Calculated properties

orthorhombic Ni₅Co₃Ti [No. 44]; SevenNet-0 (machine-learned potential); volume per atom 11 Å³/atom
orthorhombic PtTiGe₂ [No. 26]; PET-OMAD-S (machine-learned potential) (remark: doubtful: it relaxed to a cell whose proportions differ from the given one's by over 8%); volume per atom 16 Å³/atom